| Crystal | Space group | Case | Theory | Remark | Result | lab value |
|---|---|---|---|---|---|---|
| FeMn₃Hf₂ | P6₃/mmc | (101̄0) face, 12.5 Å thick film | GGA-PBEsol | - | magnetization M 0.6 μB per atom | - |
| In₃Pt₁₂Mn | P4/mmm | point defect Mg_In (site 1 of 2), on 1 of 6 sublattice sites | GGA-PBEsol | - | substitution energy -0.8 eV | - |
| SnNi₂Nb | - | (110) thin film, thickness ≈ 11 Å, Al substituted for the outermost Sn | GGA-PBEsol | - | mean nearest-neighbour (NN) spacing 2.507 Å; out-of-plane distance between the outermost atoms 8.649 Å; nearest-neighbour separation between a substitutional atom and the host film 2.469 Å | - |
| ZnCd₂PbSe₄ | Cm | (010) face, 4.2 Å thick film | LDA | - | valence band maximum below the vacuum level 5.7 eV | - |
| CeOBiS₂ | P4/nmm | (100) face, 8.0 Å thick film | GGA-PBEsol | - | magnetization M 0.1 μB per atom | - |
| zinc-blende AlAs | F-43m | (110) surface, 4.0 Å film | TPSS | - | valence band maximum below the vacuum level 5.7 eV | AlAs (F-43m): ionisation energy 6 eV |
| PdRb₂I₆ | I4/m | (101) face, 19.0 Å thick film | SevenNet-0 (machine-learned potential) | doubtful | surface energy σ 0.0 J m⁻² | - |
| GaIn₃As₂Sb₂ | Fmm2 | - | GGA-PBEsol | - | enthalpy of formation -0.1 eV/atom | - |
| ScNaCs₂H₆ | - | (110) thin film, thickness ≈ 9 Å, I substituted for the outermost H | HSE06 | - | calculated energy gap 0.0 eV | - |
| Co₉WTa₂ | P3̄m1 | (0001) face, 18.6 Å thick film | GGA-PBEsol | - | DOS within ~0.2 eV of E_F 1.155 states/eV per atom | - |
| AgSrBa₂ | R3m | - | GGA-PBEsol | - | enthalpy of formation 0.0 eV/atom | - |
| Au₄Y₂Mg₃ | P3̄m1 | (101̄0) face, 4.1 Å thick film | GGA-PBEsol | - | E_vac − E_F 3.1 eV | - |
| MoHf₄Ge₃ | I4/mcm | - | GGA-PBEsol | - | V/N 18 Å^3/atom | - |
| Fe₂UB₆ | Immm | neutral point defect Bᵢ, 27 atoms per supercell, pure elements as reference | GGA-PBEsol | - | formation energy 3.3 eV | - |
| SnVTi₂ | - | (110) thin film, ~12 Å thick, indexed on the ordered crystal's axes, outermost Sn replaced by Ge | BEEF-vdW | doubtful: the cells may be in different spin or electronic states, so their differences needn't come from the stated change | magnetization M 0.3 μB per atom | - |
| CaNbSi2O7 | C2 | neutral Si vacancy, 33-atom cell, from the pure elements | SevenNet-l3i5 (machine-learned potential) | - | formation energy 4.4 eV | - |